Simulation summary

[HSE06] interstitial In atom in the vicinity of the a-HfO2/a-InGaZn4O7 interface, 6.0 Å into the amorphous HfO2 from interface 1, bonded to 6 O at charge +3, bonded to 1 Hf + 3 O at charge +1 (remark: one site in one model; one charge is only metastable; not converged with the cell's size; this method missed its lab check; includes rebonding): vertical level above valence band of amorphous InGaZn4O7 (charge +2 to +3) = 2.62 eV, relaxation energy after the vertical transition (charge +2 to +3) = 1.37 eV, mass-weighted displacement ΔQ between the charge states (+3/+2) = 10.4 amu^½ Å